{"formula": "BaCuPaSe4", "sg": "P2_1/m, No. 11", "xc": "r2SCAN+rVV10", "formation energy [eV per atom]": -1.51}
{"formula": "C12H4Cl3O5S5", "sg": "P-1", "xc": "r2SCAN+rVV10", "formation energy [eV per atom]": -0.18}
{"formula": "Ag3Ca4Li", "sg": "Pmm2, No. 25", "xc": "DFT (r2SCAN)", "formation energy [eV per atom]": -0.23}
{"formula": "LaMgPd2P2", "sg": "P-3m1", "xc": "DFT (r2SCAN)", "formation energy [eV per atom]": -1.06}
{"formula": "Co3Hg2O8", "sg": "P-1, No. 2", "xc": "r2SCAN+U", "formation energy [eV per atom]": -0.75}
{"formula": "CrTiV4", "sg": "P2_1/m, No. 11", "xc": "DFT (r2SCAN)", "formation energy [eV per atom]": 0.04}
{"formula": "Co2Ti3Zn", "sg": "P4/mmm, No. 123", "xc": "DFT (r2SCAN)", "formation energy [eV per atom]": -0.33}
{"formula": "Ga4InMg", "sg": "Immm, No. 71", "xc": "DFT (r2SCAN)", "formation energy [eV per atom]": 0.00}
{"formula": "Ga2NbO9Sr3", "sg": "P-3m1, No. 164", "xc": "DFT (r2SCAN)", "formation energy [eV per atom]": -2.71}
{"formula": "Cu2Zn3Al", "sg": "Fddd", "xc": "DFT (r2SCAN)", "formation energy [eV per atom]": -0.07}
{"formula": "K2YGaI6", "sg": "R3", "xc": "r2SCAN+rVV10", "formation energy [eV per atom]": -1.36}
{"formula": "At3NSr3", "sg": "C2/m, No. 12", "xc": "r2SCAN+rVV10", "formation energy [eV per atom]": -1.43}
{"formula": "Cu3Ni", "sg": "Pm-3m, No. 221", "xc": "DFT (r2SCAN)", "formation energy [eV per atom]": 0.03}
{"formula": "Cr2KO8Th", "sg": "C2, No. 5", "xc": "r2SCAN+U", "formation energy [eV per atom]": -2.39}
{"formula": "FeNi3", "sg": "Imm2, No. 44", "xc": "DFT (r2SCAN)", "formation energy [eV per atom]": -0.03}
{"formula": "CrLa2O7Sb", "sg": "Imma, No. 74", "xc": "r2SCAN+U", "formation energy [eV per atom]": -2.88}